{"compound": "CoNa3O3", "space_group": "No. 2", "method": "r2SCAN+U", "n(Co 3d) per atom summed over filled states": 6.9, "occupied Co 3d band center relative to the valence band maximum [eV]": -4.00, "n(O 2p) per atom summed over filled states": 5.2, "occupied O 2p band center relative to the valence band maximum [eV]": -1.92}
{"compound": "Cu3La2Ge", "space_group": "No. 69", "method": "r²SCAN", "n(La 5d) per atom summed over filled states": 2.2, "DOS-weighted average of E − EF over occupied La 5d states [eV]": -2.21, "n(La 4f) per atom summed over filled states": 0.2, "DOS-weighted average of E − EF over occupied La 4f states [eV]": -1.70, "n(Cu 3d) per atom summed over filled states": 9.7, "DOS-weighted average of E − EF over occupied Cu 3d states [eV]": -3.11}
{"compound": "Bi3MgBa", "space_group": "No. 57", "method": "r2SCAN+rVV10", "n(Ba 5p) per atom summed over filled states": 6.0, "DOS-weighted average of E − EF over occupied Ba 5p states [eV]": -13.64, "n(Bi 6s) per atom summed over filled states": 1.9, "DOS-weighted average of E − EF over occupied Bi 6s states [eV]": -10.60, "n(Bi 6p) per atom summed over filled states": 3.9, "DOS-weighted average of E − EF over occupied Bi 6p states [eV]": -2.11}
{"compound": "WVF6", "space_group": "No. 148", "method": "r2SCAN+U", "n(V 3d) per atom summed over filled states": 3.3, "occupied V 3d band center relative to the valence band maximum [eV]": -0.95, "n(W 5d) per atom summed over filled states": 3.4, "occupied W 5d band center relative to the valence band maximum [eV]": -5.00, "n(F 2p) per atom summed over filled states": 5.6, "occupied F 2p band center relative to the valence band maximum [eV]": -6.51}
{"compound": "GaZnLi2", "space_group": "No. 216", "method": "r²SCAN", "n(Zn 3d) per atom summed over filled states": 10, "DOS-weighted average of E − EF over occupied Zn 3d states [eV]": -7.37, "n(Ga 4s) per atom summed over filled states": 1.5, "DOS-weighted average of E − EF over occupied Ga 4s states [eV]": -6.37, "n(Ga 4p) per atom summed over filled states": 3.4, "DOS-weighted average of E − EF over occupied Ga 4p states [eV]": -2.17}
{"compound": "Y2Ag3BiS6", "space_group": "C2/m", "method": "r²SCAN", "n(S 3p) per atom summed over filled states": 4.8, "occupied S 3p band center relative to the valence band maximum [eV]": -2.91}
{"compound": "RbAl(SO4)2 (rubidium aluminum sulfate)", "space_group": "No. 12", "method": "r²SCAN", "n(Rb 4p) per atom summed over filled states": 6.0, "occupied Rb 4p band center relative to the valence band maximum [eV]": -7.92, "n(Al 3p) per atom summed over filled states": 0.8, "occupied Al 3p band center relative to the valence band maximum [eV]": -7.06, "n(S 3p) per atom summed over filled states": 1.2, "occupied S 3p band center relative to the valence band maximum [eV]": -6.42}
{"compound": "ordered Sr4As0.5P2.5", "space_group": "No. 82", "method": "r2SCAN+rVV10", "n(As 4s) per atom summed over filled states": 1.8, "DOS-weighted average of E − EF over occupied As 4s states [eV]": -9.12, "n(As 4p) per atom summed over filled states": 4.8, "DOS-weighted average of E − EF over occupied As 4p states [eV]": -0.92, "n(P 3p) per atom summed over filled states": 4.8, "DOS-weighted average of E − EF over occupied P 3p states [eV]": -0.87}